crystal  symmetry  system  functional  remark  formation energy E<sub>f</sub> [eV]
PdNa<sub>2</sub>C<sub>2</sub>  P-3m1  neutral palladium-on-sodium antisite defect, biaxially strained by -2% in the (0001) plane (ordered-cell indices), supercell of 30 atoms, chemical potentials of the pure elements  DFT (PBEsol)  -  2.16
Sn<sub>2</sub>CdMgO<sub>6</sub>  R3  neutral vacant magnesium site, 40-atom cell, μ<sub>i</sub> = μ<sub>i</sub>(pure element)  MACE-MPA-0+D3(BJ) (machine-learned potential)  -  8.27
Bi2Sb2SeTe5  -  neutral Te-on-Bi antisite (next to 1 Se and 5 Te) in a sheet, 20-atom cell, from the pure elements  SevenNet-l3i5 (machine-learned potential)  -  0.85
wurtzite cadmium selenide  -  neutral vacant cadmium site, 36-atom host supercell, Cd-rich regime  PET-OMat-S (machine-learned potential)  -  2.97
wurtzite gallium(III) nitride  -  neutral nitrogen self-interstitial, 36-atom host supercell, N-rich regime  PET-OMat-S (machine-learned potential)  -  4.30
InAgI<sub>4</sub>  P2/m  neutral hydrogen interstitial, 24-atom cell, μ<sub>i</sub> = μ<sub>i</sub>(pure element)  vdW-DF-cx  doubtful: it includes the strain energy of another functional's geometry  0.97
cubic Laves phase W<sub>2</sub>Hf  -  neutral vacant tungsten site, 24-atom host supercell, W-rich regime  DFT (PBEsol)  -  4.13
Ta<sub>3</sub>HfC<sub>4</sub>  R-3m  neutral hafnium-on-tantalum antisite defect (site 1 of 2), 32-atom cell, μ<sub>i</sub> = μ<sub>i</sub>(pure element)  PET-OMAD-S (machine-learned potential)  -  -0.78
Heusler Pd<sub>2</sub>LiGe  Fm-3m  neutral vacant palladium site, 32-atom cell, μ<sub>i</sub> = μ<sub>i</sub>(pure element)  optB88-vdW  doubtful: it includes the strain energy of another functional's geometry  0.29
zirconium(IV) nitride  I-43d  neutral vacant zirconium site, 28-atom host supercell, Zr-rich regime  DFT (PBE)  doubtful: it includes the strain energy of another functional's geometry  11.19
Ni<sub>2</sub>CaP<sub>2</sub>  I4/mmm  neutral vacant nickel site, 25-atom cell, μ<sub>i</sub> = μ<sub>i</sub>(pure element)  MACE-MPA-0 (machine-learned potential)  -  0.88
ordered PbS<sub>0.5</sub>Se<sub>0.5</sub>  P4/nmm  neutral copper interstitial, 32-atom cell, μ<sub>i</sub> = μ<sub>i</sub>(pure element)  rev-vdW-DF2  -  1.20
WSSe  P-3m1  neutral vacant tungsten site, 24-atom cell, μ<sub>i</sub> = μ<sub>i</sub>(pure element)  PET-OMat-S+D3(BJ) (machine-learned potential)  -  5.04
GST124  R3m  neutral vacant antimony site (site 2 of 2), 28-atom cell, μ<sub>i</sub> = μ<sub>i</sub>(pure element)  rev-vdW-DF2  -  0.95
Cs4WSeO6  P3  neutral Cs vacancy (site 4 of 4), 36-atom cell, from the pure elements  DFT (PBE)  doubtful: it includes the strain energy of another functional's geometry  2.27
Ti<sub>2</sub>CN  P4/mmm  neutral vacant nitrogen site, 32-atom cell, μ<sub>i</sub> = μ<sub>i</sub>(pure element)  DFT (PBEsol)  -  2.99